1. Pt(111) without adsorbates, one impact of a neutral 6.8 eV Xe atom, at peak projectile force in an impact at 45° to the surface normal on a slab at 0 K, incoming line at perpendicular distances of 1.69 and 0.41 Å from two uppermost Pt atoms: r²SCAN+rVV10 on r²SCAN geometries (remark: not checked against measurements; one trajectory, not a mean) potential energy V (zero for the slab at rest with the projectile far away) 1.81 eV
2. Si(100)-(2×1), with one Cl on each dimer atom, one impact of a neutral 35 eV Ar atom, incident along the normal, aimed at a point 0.1 Å from the middle of the widest gap between the top atoms, on a line that passes 1.90 Å from Si 1.2 Å below the top and 0.15 Å from Si 2.5 Å below the top, slab at 0 K, at the moment of the greatest force on the projectile: RPBE on r²SCAN geometries (remark: not checked against measurements; one trajectory, not a mean) potential energy V (zero for the slab at rest with the projectile far away) 18.80 eV
3. bare monoclinic HfO2(-111), one impact of a neutral 15 eV Ar atom, incident along the normal, aimed at a point 0.1 Å from the highest atom, which is O, on a line that passes 0.10 Å from O at the top and 1.82 Å from Hf 0.9 Å below the top, slab at 0 K, at the moment of the greatest force on the projectile: PBEsol on r²SCAN geometries (remark: not checked against measurements; one trajectory, not a mean) potential energy V (zero for the slab at rest with the projectile far away) 6.18 eV
4. W(100) without adsorbates, one impact of a neutral 15 eV He atom, incident along the normal, on a line that passes 0.81 Å from W at the top and 1.67 Å from W 1.5 Å below the top, slab at 0 K, at the moment of the greatest force on the projectile: r2SCAN (remark: not checked against measurements; one trajectory, not a mean) potential energy V (zero for the slab at rest with the projectile far away) 9.34 eV